formula  system  method  remark  maximum cross-section σ_max of the 1st of 3 O K-edge absorption peaks [Mb]  absolute height of the 2nd of 3 peaks in the oxygen K-edge absorption spectrum [Mb]  O K-edge absorption cross section at the 3rd of 3 peaks [Mb]
amorphous InGaZnO4 (a-InGaZnO4)  O atom (neighbours Ga at 1.84 Å (which has 4 O), Ga at 1.85 Å (4 O), In at 2.21 Å (6 O)), non-defective cell, melt-quench realization 8, spectrum broadened by 1 eV, photon energies calibrated using the experimental ZnO peak  r²SCAN with half a core hole  not checked against measurements; a learned potential made the glass  1.20  1.03  0.41